Simulation summary

We ran r2SCAN meta-GGA on Hg4Zn2S3Se3 (P3m1) (remark: without LO-TO splitting) and found that its maximum zone-center phonon frequency (no LO-TO splitting) is 315 cm^-1.
When GaAlNP (P3m1) (uniaxial strain ∥ [11-20]: -2.25%) is calculated with SevenNet-l3i5 (machine-learned potential) (remark: without LO-TO splitting), the maximum zone-center phonon frequency (no LO-TO splitting) is 656 cm^-1.
When Fe3GaAl2 (P4/mmm) is calculated with HSE06 hybrid DFT (remark: doubtful: it relaxed to a cell whose proportions differ from the given one's by over 8%; without LO-TO splitting), the maximum zone-center phonon frequency (no LO-TO splitting) is 325 cm^-1.
When Pt3Se8 (R-3) is calculated with vdW-DF2 (remark: without LO-TO splitting), the maximum zone-center phonon frequency (no LO-TO splitting) is 179 cm^-1.